Crystal & Symmetry & Case & Theory & Remark & min. optical phonon freq. at Γ (imag. as negative) [cm^-1] \\
\hline
cubic Na3PSe4 & I-43m & - & LDA & - & 61.50 \\
CaCdF4 & No. 123 & - & LDA & doubtful & 148.7 \\
Ca2CdZnO4 & P4/mmm & - & SevenNet-0 (machine-learned potential) & - & -165.0 \\
BaAl2HfO6 & No. 155 & cell parameters taken from BaAl2TiO6 & SevenNet-l3i5 (machine-learned potential) & - & -244.8 \\
hexagonal sodium antimonide & - & - & GGA-PBEsol & - & 46.50 \\
Lu2In3Zn3 & Pmm2 & - & PET-OMAD-S (machine-learned potential) & - & 51.13 \\
anti-CdI2-type ditungsten carbide & - & ε_biax = +1.6% in the (0001) plane, all other strains zero & MACE-MPA-0 (machine-learned potential) & - & 69.51 \\
magnesium silicon nitride (MgSiN2) & No. 156 & - & GGA-PBEsol & - & 202.6 \\
Ge2Si & No. 225 & cell parameters taken from Ni2Si & GGA-PBE & - & 283.8 \\
Mg3CdF8 & No. 47 & - & GGA-PBEsol & - & 41.60 \\
TaNbP2 & No. 5 & - & PET-OMat-S+D3(BJ) (machine-learned potential) & - & 115.1 \\
Zn2SeTe & No. 156 & - & MACE-MPA-0 (machine-learned potential) & - & 45.89 \\
AuBSi & P63/mmc & - & MACE-MPA-0 (machine-learned potential) & doubtful: it relaxed to a cell whose proportions differ from the given one's by over 8% & -173.8 \\
In2ScAlO4 & No. 164 & - & SevenNet-0 (machine-learned potential) & - & 22.15 \\
MgCdTe2 & No. 123 & -0.5% strain applied along the [001] axis & GGA-PBEsol & - & 27.16 \\
Lu2O3 & Ia-3 & - & PET-MAD-S 1.6 (machine-learned potential) & - & 76.58 \\
Cs2BrI & No. 123 & - & PET-OMAD-S (machine-learned potential) & - & 20.90 \\
Sn3P4 & No. 176 & - & PET-OMat-S (machine-learned potential) & - & -112.8 \\
Mo6BC3 & No. 38 & - & PET-OMAD-S (machine-learned potential) & - & 111.1 \\
LaYPt4Si4 & P4mm & - & PET-MAD-S 1.6 (machine-learned potential) & - & 60.71 \\
1T-HfSe2 & P-3m1 & - & PBE+D3(BJ) & - & 97.92 \\
epsilon-iron monosilicide & No. 198 & -3% strain applied along the [001] axis & GGA-PBE & - & 205.3 \\
Ti2MoAl & Fm-3m & - & rev-vdW-DF2 & - & 164.2 \\
MoSeTe & No. 160 & strained +6.75% in shear between [1-100] and [11-20] & PET-OMat-S+D3(BJ) (machine-learned potential) & - & 136.3 \\